* reduced-density amorphous InGaZnO₄ (ρ = 5.53 g cm⁻³), O atom (bonded to 3 In and 1 Zn; 3.24 Å from the defect) at interstitial H (charge -1; as a hydroxyl; nearest metals Zn at 2.4 Å, Zn at 2.5 Å, Zn at 2.7 Å, In at 3.2 Å and Ga at 3.3 Å): LAK on r2SCAN geometries (remark: such values missed their lab check; a learned potential made the glass; it may ionize in a larger cell; metals trap two of the electrons, and in HSE06 such forms are almost never as stable as charge +1; includes a lasting rearrangement of the glass) nuclear quadrupole coupling constant C_Q of ¹⁷O -2.44 MHz
* a free-standing (-101) film of 8 cation layers cut from monoclinic (P21/c) HfO2, with 3 × (O replaced by 2 F) on each face per 35 Å² cell: one-shot HSE06 on r2SCAN+rVV10 orbitals and geometries (remark: not checked against measurements) γ_surf (mean of both faces, relative to the crystal and free HF and H2O at 0 K) -0.9 J/m^2, energy measured from bulk monoclinic (P21/c) and reservoirs of free HF and H₂O at 0 K -242.4 meV per cation, substitution energy per O replaced with 2 F, relative to the clean slab, with HF as reactant and H₂O as by-product (negative if exothermic) -1.709 eV, shift in bulk-based ionization potential from the bare-slab value (averaged over both surfaces) 1.40 eV
* α-cristobalite SiO₂ (101) with a trimethylsiloxy grafting density of 2.4 nm⁻² and a surface OH density of 2.4 nm⁻², O atom (in O3; bonded to O, and to Si of the surface) of reacted O3 (turned into CH3O3 (with CH3 from the slab, on Si)), 0.61 nm⁻² coverage: HSE06 ΔSCF on r2SCAN+rVV10 geometries (remark: its lab check passed, but had no case like this; one of several forms of this termination; other products may be lower; less sure, as electrons probably drifted into a level that the hole pulls down) O 1s binding energy (referenced to the vacuum level of the adsorbate-free surface, calibrated to one measured line) 537.81 eV, ΔEB(O 1s) relative to the substrate line 0.58 eV
* bare Si(001)-2×1, band of the Ge-Si stretch of SiH bonded to two Cl and Ge (mixed with the skeletal bend at SiH bonded to two Cl and Ge; one mode per cell) at the reacting site after the step SiH2Cl2(g) → SiHCl2* + H* (at the two atoms of one dimer (bare Ge and bare Ge)), cell covering 2.4 square nanometres: DFT (PBEsol) (remark: the product may have lower forms) harmonic vibrational frequency 340 1/cm
* hcp Ru in P63/mmc, H migration by the interstitial mechanism, path: the lowest for long-range travel along one line: r2SCAN meta-GGA migration energy barrier 0.53 eV
* TiSi₂ in Fddd, Hf atom occupying a Si lattice site (Hf(Si)), a < b < c: r2SCAN + defect scattering theory (remark: not checked against measurements) direction-averaged residual resistivity per atomic percent in the dilute limit 30.9 μΩ cm per at.%, a-axis residual resistivity per atomic percent in the dilute limit 29.4 μΩ cm per at.%, b-axis residual resistivity per atomic percent in the dilute limit 31.8 μΩ cm per at.%, residual resistivity increase per at.% of defects along [001], dilute limit 31.4 μΩ cm per at.%